DD-r²SCAN predicts that Au on a lattice site in Si (most stable geometry for each charge state) (remark: the spin is unsure) has an ε(+/0) − Ev of 0.30 eV, a rate of change with pressure of ET − EV for the (+1/0) level of 0 meV/GPa and a d(EC − ET)/dp, +1/0 level of -17 meV/GPa. In the lab, Si (Fd-3m) shows a defect level above the valence band of 0.35 eV (for Au, donor level).
ωB97M-V//ωB97X-D3(BJ) gives the gas-phase dissociative ionization e⁻ + PPhCl2 → PCl2 + Ph⁺ + 2 e⁻ (remark: not checked against measurements) a thermochemical onset at 0 K of 11.53 eV.
RPBE on rescaled r²SCAN geometries predicts that a freestanding 1.19-nm-thick (10-10)-oriented thin film of Os in P63/mmc (10 atomic layers, Os termination top and bottom, bulk-truncated d12 = 0.79 Å) (remark: functionals differ widely on its moments) has a g(EF), electronic density of states per atom at the Fermi level of 0.993 states/(eV atom).
BEEF-vdW on rescaled rev-vdW-DF2 geometries gives Cu(111) with one top-layer Cu atom replaced by Br (relaxed Br position: off-site) (remark: the same calculation in rev-vdW-DF2 missed its lab check on pure metals) an energy to replace one copper atom with bromine, referred to gaseous HBr less half a molecule of H2 and to solid copper of -0.80 eV and an impurity segregation energy, E(this site) − E(same site type 4.1 Å deep) of -3.08 eV.